Within r2SCAN+rVV10, LuS2(201) surface in Pnma, No. 62 (another cut) is found to have a surface energy of 0.71 J/m². Within r2SCAN+rVV10, the (2-1-12) surface of Ca2Sc6S9 in P-31m is found to have a surface energy of 0.74 J/m². Within r²SCAN, HfGeBr4Cl2(-211) surface in P1, No. 1 is found to have a surface energy of 0.10 J/m². Within r²SCAN, the (001) surface of Cs2GeO3 in C2/m is found to have a surface energy of 0.26 J/m². Ag2Sn2Te3(01-12) surface in R-3m, No. 166 was studied in r2SCAN+rVV10, where its surface energy equals 0.37 J/m². In4O6F(111) surface in P-43m, No. 215 was studied in r2SCAN+rVV10, where its surface energy equals 0.32 J/m². The (10-17) surface of GeSb2Te in R3m was studied in r²SCAN (remark: may be polar), where its surface energy equals 0.32 J/m². Os2GeP2S(001) surface in Pm, No. 6 was studied in r²SCAN (remark: may be polar), where its surface energy equals 1.57 J/m². Mo6OsGe(100) surface in Pm-3, No. 200 was studied in r²SCAN, where its surface energy equals 2.50 J/m². BePdSe2(001) surface in P-4m2, No. 115 was studied in r²SCAN (remark: may be polar), where its surface energy equals 0.78 J/m². MgAs4(113) surface in P4_12_12, No. 92 was studied in r²SCAN (remark: may be polar), where its surface energy equals 0.74 J/m². The (110) surface of Ag2PdPtS4 in Cmmm was studied in r²SCAN, where its surface energy equals 0.47 J/m². Within r²SCAN, ZnAl3As3S(120) surface in Pmn2_1, No. 31 is found to have a surface energy of 0.55 J/m². The (101) surface of Al3BS6 in Pmn21 was studied in r²SCAN, where its surface energy equals 0.39 J/m². Within r2SCAN+rVV10, tungsten diselenide(100) surface in C2/m, No. 12 is found to have a surface energy of 0.18 J/m². Ir4Zn3Al(110) surface in Im-3m, No. 229 was studied in r²SCAN, where its surface energy equals 2.14 J/m². KCdP3(101) surface in P2_12_12_1, No. 19 was studied in r²SCAN, where its surface energy equals 0.34 J/m². Within r2SCAN+rVV10, NbSbF10(001) surface in P-1, No. 2 is found to have a surface energy of 0.12 J/m². Within r²SCAN, the (10-11) surface of Pb3Sb4O9 in R3 is found to have a surface energy of 0.23 J/m². Mg2W3O8(10-12) surface in P6_3mc, No. 186 was studied in r²SCAN (remark: may be polar), where its surface energy equals 1.83 J/m². Within r²SCAN, MgCoB4(121) surface in Pbam, No. 55 (no spin) is found to have a surface energy of 2.35 J/m². Within r²SCAN, RbTeO3(114) surface in I4mm, No. 107 (remark: may be polar) is found to have a surface energy of 0.35 J/m². Within r²SCAN, BeCdAs4(010) surface in F222, No. 22 (remark: may be polar) is found to have a surface energy of 0.68 J/m². Within GGA-PBEsol, the (221) surface of Ca8Pd7Ag in Pm-3m is found to have a surface energy of 0.90 J/m². Within r²SCAN, OsGeSi(110) surface in Cmce, No. 64 is found to have a surface energy of 1.34 J/m². Hg3Te2I2(100) surface in Cmm2, No. 35 was studied in r2SCAN+rVV10, where its surface energy equals 0.29 J/m². Ti2PoO6(001) surface in Pnma, No. 62 was studied in r²SCAN, where its surface energy equals 0.91 J/m². Within r²SCAN, Pt5ZnAs(001) surface in P4/mmm, No. 123 is found to have a surface energy of 1.16 J/m². MgIn3Sb3Te(10-11) surface in R3m, No. 160 was studied in r2SCAN+rVV10, where its surface energy equals 0.62 J/m². Within r²SCAN, K4Zn2Sn12Ge9(110) surface in P4_2/mmc, No. 131 is found to have a surface energy of 0.66 J/m². AgHgCdInS4(101) surface in I-4, No. 82 was studied in r2SCAN+rVV10 (remark: may be polar), where its surface energy equals 0.66 J/m². Within r2SCAN+D4, germanium difluoride(001) surface in P2_12_12_1, No. 19 is found to have a surface energy of 0.25 J/m².